Calculated properties

r2SCAN meta-GGA run on HgLiNaO2 [P3m1] finished: average Bader volume per Na atom = 7.9 Å^3, average Bader volume per Li atom = 3.2 Å^3, average Bader volume per Hg atom = 20.3 Å^3, average Bader volume per O atom = 15.9 Å^3
r2SCAN meta-GGA run on Ru6W2B [Fm-3m] finished: imaginary part of the interband dielectric function at 3 eV = 30, imaginary part of the interband dielectric function at 5 eV = 10
r2SCAN+rVV10 run on Zr6CBr12 [R-3] finished: splitting of the top two valence bands = 1.42 eV
r2SCAN+rVV10 run on Ag2Pb3Br8 [C2/m] finished: centre of gravity of the occupied Br 4p states with respect to the top of the valence band = -1.97 eV
r2SCAN meta-GGA run on Sn9Mg2Ba3 [Immm] finished: imaginary part of the interband dielectric function at 0.5 eV = 68, imaginary part of the interband dielectric function at 0.75 eV = 31, imaginary part of the interband dielectric function at 1 eV = 20, imaginary part of the interband dielectric function at 1.25 eV = 21, imaginary part of the interband dielectric function at 1.5 eV = 23, imaginary part of the interband dielectric function at 2 eV = 22
r2SCAN+rVV10 run on C3H8NO6PZn [P21/c] finished: C 2p PDOS per atom integrated over occupied states = 2.6, centre of gravity of the occupied C 2p states with respect to the top of the valence band = -4.31 eV, P 3p PDOS per atom integrated over occupied states = 1.1, centre of gravity of the occupied P 3p states with respect to the top of the valence band = -5.27 eV, O 2p PDOS per atom integrated over occupied states = 5.0, centre of gravity of the occupied O 2p states with respect to the top of the valence band = -2.89 eV
r2SCAN meta-GGA run on Sc6SbP2S3 [C2/m] finished: volume per atom = 19.4 Å³/atom
r2SCAN meta-GGA run on Co2NbSn [Fm-3m] finished: calculated band gap in the presence of spin-orbit coupling = 0.00 eV